Q: What does r²SCAN give for the (001) surface of Mg3Pt17Ga4 intermetallic (space group P422, no. 89)?
A: The γ_surf is 1.73 J m-2.